gas-phase reaction ZnEt2 + HF → ZnEtF + C2H6 by ωB97M-V//PBE0-D3(BJ) (remark: not checked against measurements) => 298 K reaction enthalpy -116.6 kJ/mol, reaction Gibbs free energy at 298 K and 1 bar -116 kJ/mol, reaction Gibbs free energy at 500 K and 1 bar -116 kJ/mol, reaction Gibbs free energy at 700 K and 1 bar -116 kJ/mol
monoclinic gallium(III) oxide, substitutional C impurity at the O site, O site with 3 Ga ligands, mean bond length 1.91 Å, net spin moment 0 μB when the charge is +2 and 1 μB when it is +1, metastable geometry at charge +1 by HISS (remark: one charge is never the lowest (negative U); the host also self-traps holes; such values missed their lab check) => free-to-bound emission linewidth at 0 K (hole capture in charge state +1) 0.60 eV
B at the Ir(111)/β-Si₃N₄(0001) coincidence interface, one impurity atom per 1.60 nm², near-coincidence match of 25:3 surface cells, in-plane rotation 30°, misfit accommodated by straining Si₃N₄ 3.2% and 3.2% by RPBE (remark: the same calculation in r2SCAN missed its lab check; an idealized interface, with no sites tried inside the Si3N4; the fracture surfaces are metastable) => solute-induced change in the work of separation per solute atom in the Rice-Wang model, solute on the Ir side after fracture (negative = embrittling) 1.27 eV
amorphous In-Ga-Zn oxide (In:Ga:Zn = 3:1:1), O atom (neighbours Zn at 1.86 Å (which has 3 O), Zn at 1.93 Å (4 O), Zn at 1.94 Å (4 O); 3.38 Å from the defect) at an O vacancy holding one H (charge -1; as H on metal; the missing O was bonded to 2 In and 1 Zn; nearest metals Ga at 1.1 Å, Zn at 1.8 Å, Zn at 2.0 Å, In at 3.3 Å and Zn at 3.4 Å) by r2SCAN (remark: not checked against measurements; a learned potential made the glass; it may ionize in a larger cell; metals trap two of the electrons, and in HSE06 such forms are almost never as stable as charge +1; without the cell's charged background, about 0.2 eV higher per unit of positive charge; with the core hole its sign may differ) => initial-state contribution to the O 1s binding energy shift from the average over O atoms in the defect-free film -0.47 eV, initial-state O 1s core-level binding energy shift relative to the same atom in the defect-free structure -0.85 eV
gas-phase dissociation Htfac → tfac + H, parent molecule: trifluoroacetylacetone (enol), tfac: the neutral radical of the trifluoroacetylacetonato ligand by r²SCAN-D4//ωB97X-D3(BJ) (remark: not checked against measurements) => BDE at 0 K 3.97 eV
LaPd₂Al₂ in P4/nmm, geometry optimized at the r²SCAN level by PBEsol => specific Sharvin conductance, (001) plane 0.297 ×10¹⁵ S/m², specific Sharvin conductance, (100) plane 0.702 ×10¹⁵ S/m², specific Sharvin conductance, (110) plane 0.673 ×10¹⁵ S/m², specific Sharvin conductance, (101) plane 0.660 ×10¹⁵ S/m², specific Sharvin conductance, (111) plane 0.651 ×10¹⁵ S/m²
a free-standing (111) film of 5 cation layers cut from polar orthorhombic (Pca21) HfO2, polar axis c, with 1 × (O replaced by 2 Cl) on each face per 45 Å² cell by r²SCAN+rVV10 (remark: not checked against measurements) => mean Bader charge of the cations in cation layer 1 from the face the polarization points toward 2.61 e, mean Bader charge of the cations in cation layer 2 from the face the polarization points toward 2.66 e, mean Bader charge of the cations in cation layer 3 from the face the polarization points toward 2.66 e, mean Bader charge of the cations in cation layer 4 from the face the polarization points toward 2.67 e, mean Bader charge of the cations in cation layer 5 from the face the polarization points toward 2.63 e
non-crystalline In–Ga–Zn oxide with [In]:[Ga]:[Zn] = 1:3:2, O atom (bonded to 2 Ga and 2 Zn at 1.95 to 2.06 Å), defect-free quenched configuration #3 by r2SCAN (remark: such values missed their lab check; a learned potential made the glass; the sign means little, as η is near 1) => C_Q (e²qQ/h) of ¹⁷O -1.59 MHz, EFG tensor asymmetry 0.99
non-crystalline In–Ga–Zn oxide with [In]:[Ga]:[Zn] = 1:3:6, O atom (bonded to 1 In, 1 Ga and 1 Zn; 3.05 Å from the defect) at an O vacancy holding one H (charge +1; as H on metal; the missing O was bonded to 1 In and 2 Zn; nearest metals Zn at 1.9 Å, In at 2.1 Å, Zn at 2.4 Å, Zn at 3.0 Å and Zn at 3.0 Å) by r2SCAN (remark: not checked against measurements; a learned potential made the glass; without the cell's charged background, about 0.2 eV higher per unit of positive charge; with the core hole its sign may differ) => initial-state contribution to the O 1s binding energy shift from the average over O atoms in the defect-free film 0.03 eV, initial-state O 1s core-level binding energy shift relative to the same atom in the defect-free structure 0.12 eV
gas-phase electron-impact dissociative ionization CHFClI + e⁻ → I⁺ + CHFCl + 2e⁻ by PBE0-D3(BJ)//ωB97X-D3(BJ) => thermochemical threshold Eth(0 K) 12.38 eV
clean Si(111)-2×2 with adatoms, reaction NH3(g) → NH2* + H* (dissociative adsorption; NH2 goes to the Si adatom and H to the Si rest atom) at an adatom and the nearest rest atom (bare Si and bare Si), cell area 1.54 nm² by HSE06-D3(BJ)//r²SCAN+rVV10 (remark: its k-points omit Γ, so the gap may be too wide) => calculated electronic gap of the thin slab model with its surface states prior to the reaction step 1.12 eV, pre-reaction HOMO level of the slab relative to E_vac -5.25 eV, pre-reaction slab LUMO (vs. vacuum) -4.13 eV, calculated energy gap of the thin slab including surface states at the reaction's saddle point 1.03 eV, calculated thin-slab band gap including surface states with the products adsorbed 1.03 eV
substitutional nitrogen impurity (N_O) in amorphous In-Ga-Zn-O of composition In:Ga:Zn = 1:1:4, O site originally coordinated by Ga (1.82 Å) and two Zn (1.89, 1.92 Å), EF at the CBM, referenced to ½N₂ and ½O₂ by r2SCAN (remark: a learned potential made the glass; not checked against measurements, and a related check on crystals missed; one site in one model; the holes would rather be in the valence band) => E^f (q = +1) 5.80 eV